{"compound": "Rh3P3I5Cl", "space_group": "P31m", "method": "rVV10", "ΔH_mix relative to RhPCl2 (P3m1) and RhPI2 (P3m1) [meV per atom]": 10.38}